Simulation summary

clean (110) surface of copper, surface Cu atom (bonded to H and 11 Cu; 1.0 Å below the adsorbate-free surface's top heavy atom) beside the adsorbed product of the step N2H4 → NHNH2* + H* (N2H4 dissociates at a bond to H), coverage = 0.93/nm2 by r2SCAN ΔSCF on r2SCAN+rVV10 geometries (remark: the product may have lower forms) -> core-level Cu 2p3/2 binding energy (from the Fermi level, calibrated to one measured line) 932.72 eV, core-level Cu 2p3/2 binding-energy shift (relative to the substrate's own line) -0.08 eV, initial-state part of the Cu 2p3/2 shift (relative to the substrate's own line) -0.12 eV, final-state (screening) part of the Cu 2p3/2 shift (relative to the substrate's own line) 0.04 eV